DFT results

1. Hf/β-Si₃N₄(0001) (single adatom, clean surface): r²SCAN+rVV10 (remark: a lower site may have been missed; the adatom is metastable, as it's lower once it enters or rearranges the surface; the surface is metastable, as it has a lower form) shortest adatom–N bond length at the global-minimum site 2.01 Å, zad − z_top(clean) at the lowest-energy site 0.54 Å, Bader charge q in the most favorable site 2.09 e, absolute value of the Hirshfeld-projected spin moment on the adatom, most stable site 0.00 Bohr magnetons